crystal	symmetry	case	method	remark	result
CaIrO3-type magnesium metagermanate	-	manganese-for-germanium substitution, 1 in every 6 substituted	optPBE-vdW	-	net spin moment of the cell 3 μB; largest spin moment on one atom 2.703 μB
MgInGaO4	Imma	neutral In vacancy, 28-atom cell	PBEsol	-	net spin moment of the cell 3 μB; largest spin moment on one atom 0.393 μB
Ca2MnO3	P-3m1	Bi substituting for Mn, 1 in 4	HSE06	doubtful	net spin moment of the cell 14.02 μB
MnTa₂Se₄	P1̄	iron-for-manganese substitution, 1 in every 4 substituted	HSE06	-	net spin moment of the cell 1.01 μB; largest spin moment on one atom 4.353 μB
keatite (SiO2)	P43212	As substituting for Si (site 1 of 2), 1 in 12	PBEsol	-	net spin moment of the cell 1 μB; largest spin moment on one atom 0.220 μB
ZnTiN2	I-42d	neutral Zn vacancy, 40-atom cell	WC	-	net spin moment of the cell 2 μB; largest spin moment on one atom 0.174 μB
MoHfO₄	I4₁/amd	neutral xenon in an interstitial position, 24 atoms per supercell	PBEsol	-	net spin moment of the cell 3.914 μB; largest spin moment on one atom 0.953 μB
Ni2Mo3O8	P63mc	Cr substituting for Ni (4-fold site), 1 in 4	r2SCAN	doubtful: the moment doesn't fit the electron count, so bands are partly filled on this k-mesh	net spin moment of the cell 9.851 μB; largest spin moment on one atom 2.905 μB
Ba3CoTa2O9	P-3m1	Sn substituting for Ta, 1 in 4	r2SCAN	doubtful: two programs disagree under PBEsol	net spin moment of the cell 7 μB
Ca6Sn2O	Fm-3m	Mn substituting for Sn, 1 in 8	LDA	doubtful: the moment doesn't fit the electron count, so bands are partly filled on this k-mesh	net spin moment of the cell 4.407 μB; largest spin moment on one atom 4.609 μB
ThFeH6	R-3m	Y substituting for Th, 1 in 4	LDA	-	net spin moment of the cell 0.999 μB; largest spin moment on one atom 0.345 μB
HgZn3S3Te	P3m1	P substituting for S (next to 3 Hg and 1 Zn), 1 in 12	GAM	doubtful: the moment doesn't fit the electron count, so bands are partly filled on this k-mesh	net spin moment of the cell 0.559 μB; largest spin moment on one atom 0.053 μB
GaFeV₃Se₈	R3m	neutral iron on the vanadium site, 26 atoms per supercell	HSE06	doubtful: the cells may differ in a second way, such as a distortion that only some of them made, so their differences needn't come from the stated change	net spin moment of the cell 17 μB; largest spin moment on one atom 3.324 μB
InCdBr3	Pnma	S substituting for Br (2-fold site), 1 in 24	PBEsol	-	net spin moment of the cell 1 μB; largest spin moment on one atom 0.237 μB
Fe₂CuInSe₄	I4̄2m	cadmium-for-indium substitution, 1 in every 4 substituted	HSE06	doubtful	net spin moment of the cell 0.000 μB; largest spin moment on one atom 3.507 μB
Cs2ThCl6	P-3m1	neutral Cl interstitial, 27-atom cell	r2SCAN	-	net spin moment of the cell 1 μB; largest spin moment on one atom 0.352 μB
orthorhombic copper metagermanate	Pmma	nickel-for-copper substitution, 1 in every 6 substituted	rVV10	not the ground state	net spin moment of the cell 6.963 μB; largest spin moment on one atom 1.602 μB
ZrCl2I2	P2/c	neutral I vacancy, 30-atom cell	r²SCAN+D3(BJ)	-	net spin moment of the cell 1 μB; largest spin moment on one atom 0.334 μB
tetragonal SrHfO3	I4/mcm	Ta substituting for Hf, 12.5% Ta	AM05	doubtful	net spin moment of the cell 0.259 μB; largest spin moment on one atom 0.102 μB
n = 2 Ruddlesden–Popper Ti₂Sr₃O₇	-	lutetium-for-strontium substitution (12-fold site), 1 in every 6 substituted	PBEsol	doubtful	net spin moment of the cell 0.323 μB; largest spin moment on one atom 0.114 μB
plutonia (PuO₂)	Fm3̄m	phosphorus-for-oxygen substitution, 12.5% P substitution	PBEsol+SOC	-	net spin moment of the cell 13.73 μB; largest spin moment on one atom 3.685 μB; largest orbital moment on one atom, in size 2.394 μB
tetragonal hafnium dioxide	-	rhodium-for-hafnium substitution, 1 in every 8 substituted	LDA	-	net spin moment of the cell 1 μB; largest spin moment on one atom 0.631 μB
TiAlScO₅	Cmc2₁	chlorine-for-oxygen substitution (site 1 of 5), 1 in every 30 substituted	AM05+U	-	net spin moment of the cell 0.999 μB; largest spin moment on one atom 0.906 μB
TaBiBa₂O₆	C2/m	nickel-for-bismuth substitution, 1 in every 4 substituted	r2SCAN	doubtful: the moment doesn't fit the electron count, so bands are partly filled on this k-mesh	net spin moment of the cell 1.909 μB; largest spin moment on one atom 1.710 μB
Mo₂VTiO₁₀	P4	niobium-for-molybdenum substitution, 1 in every 4 substituted	PBEsol+SOC	-	net spin moment of the cell 0.998 μB; largest spin moment on one atom 0.395 μB; largest orbital moment on one atom, in size 0.016 μB
Sn₂Pb₄S₃Te₃	P3m1	lithium-for-tin substitution (next to 3 S and 3 Te), 1 in every 6 substituted	AM05	doubtful	net spin moment of the cell 0.009 μB; largest spin moment on one atom 0.001 μB
ZnCdMg₂S₄	I4̄2m	copper-for-cadmium substitution, 1 in every 4 substituted	r²SCAN+D3(BJ)-ATM	-	net spin moment of the cell 1 μB; largest spin moment on one atom 0.454 μB
SnTi₂Ba₃O₉	Cmm2	neutral oxygen-site vacancy (next to 2 Ti), 30 atoms per supercell	PBEsol	-	net spin moment of the cell 1.919 μB; largest spin moment on one atom 0.224 μB
alpha-arsenic(III) telluride	C2/m	vanadium-for-tellurium substitution (site 1 of 3), 5.56% V substitution	r²SCAN+D3(BJ)	doubtful: the moment doesn't fit the electron count, so bands are partly filled on this k-mesh	net spin moment of the cell 3.496 μB; largest spin moment on one atom 2.492 μB
Ca2MnI6	-	Ag substituting for Mn in a sheet, 1 in 4	r2SCAN	-	net spin moment of the cell 16 μB; largest spin moment on one atom 4.666 μB
ZnAg₂SiO₄	Pc	gold-for-zinc substitution, 1 in every 4 substituted	AM05+U	-	net spin moment of the cell 0.930 μB; largest spin moment on one atom 0.259 μB
Ga₃Co₄Fe	P4/mmm	neutral gallium-site vacancy (8-fold site), 32 atoms per supercell	PBEsol	doubtful	net spin moment of the cell 19.38 μB